Calculated properties

Within HSE06@PBE, a sheet of Bi2S3 is found to have an electron affinity of 5.06 eV.
Within r2SCAN+rVV10, a free-standing 2D crystal of Ge₂SbScSe₅ (remark: doubtful) is found to have an electron affinity of 4.12 eV.
A sheet of BiSbSTe2 (two layers, parallel, Te over Te) was studied in PBE+D3(BJ) (remark: doubtful), where its electron affinity equals 5.43 eV.
A sheet of WSSe (two layers, turned 180°, S over W) was studied in DFT-LDA (remark: doubtful), where its electron affinity equals 3.59 eV.
A free-standing 2D crystal of WTe₂ (tungsten(IV) telluride) (bilayer, 180° twist, Te above a hollow site) was studied in HSE (remark: doubtful: the step to a band edge, which was taken from another method's bands, may not hold here), where its electron affinity equals 3.44 eV.
Within HSE, a free-standing 2D crystal of InS (indium(II) sulfide) (bilayer, parallel stacking, S over S) is found to have an electron affinity of 4.24 eV.
A free-standing 2D crystal of Ga₂TeSe (bilayer, 0° twist, Te atop Se) was studied in HSE06@PBE (remark: doubtful), where its electron affinity equals 4.21 eV.
A free-standing 2D crystal of SnBiSbTe₄ (bilayer, parallel stacking, Te over Te) was studied in rev-vdW-DF2 (remark: doubtful), where its electron affinity equals 4.54 eV.
Within HSE, a sheet of In2SeS (two layers, turned 180°, Se over In) (remark: doubtful) is found to have an electron affinity of 4.48 eV.
Within GGA-PBE, a free-standing 2D crystal of ZrS₂ (zirconium disulphide) (180°-twisted bilayer with S directly above non-interfacial S) (remark: doubtful) is found to have an electron affinity of 5.41 eV.
Within GGA-PBE, a sheet of PbSb2Te4 is found to have an electron affinity of 4.29 eV.
A sheet of SnZnTe2 (two layers, parallel, Te over a hollow) was studied in PBEsol+D3(BJ) (remark: doubtful), where its electron affinity equals 5.36 eV.
A free-standing 2D crystal of InSbSe₂Te (bilayer, 0° twist, Te atop In) was studied in PBE+D3(BJ) (remark: doubtful), where its electron affinity equals 5.60 eV.
A sheet of GaSe (two layers, turned 180°, Se over Ga) was studied in r²SCAN, where its electron affinity equals 3.73 eV.
Within GGA-PBE, a free-standing 2D crystal of PtSe₂ (platinum(IV) selenide) (untwisted bilayer, Se over a subsurface Se site of the other layer) is found to have an electron affinity of 4.45 eV.
Within PBE+D3(BJ), a sheet of BiSbSeTe2 (two layers, parallel, Te over Se) (remark: doubtful) is found to have an electron affinity of 4.46 eV.
Within DFT-LDA, a free-standing 2D crystal of MoSeTe (bilayer, 0° twist, Se at the hollow site) (remark: doubtful) is found to have an electron affinity of 3.70 eV.
Within GGA-PBE, a sheet of PtSSe (remark: doubtful) is found to have an electron affinity of 4.81 eV.
Within BLYP+D3, a free-standing 2D crystal of Al₂SeS (two monolayers stacked with a 180° twist, selenium above sulfur) (remark: doubtful) is found to have an electron affinity of 3.51 eV.
A free-standing 2D crystal of BiSbSe₂Te (two monolayers stacked with a 180° twist, selenium above antimony) was studied in DFT-LDA, where its electron affinity equals 5.04 eV.
Within SCAN, a free-standing 2D crystal of Tl₂O (dithallium oxide) (bilayer, 180° twist, Tl on top of Tl) is found to have an electron affinity of 4.05 eV.
Within DFT-LDA, a free-standing 2D crystal of Hf₂N₂IBr (bilayer, 0° twist, I atop Br) (remark: doubtful) is found to have an electron affinity of 5.01 eV.
Within r2SCAN+rVV10, a sheet of SrPbPI (two layers, parallel, Pb over Sr) (remark: doubtful: the k-points may have missed a band edge, or a crossing of bands) is found to have an electron affinity of 6.28 eV.
Within PBE+D3(BJ), a free-standing 2D crystal of MgI₂ (magnesium diiodide) (bilayer, parallel stacking, I over I) is found to have an electron affinity of 2.78 eV.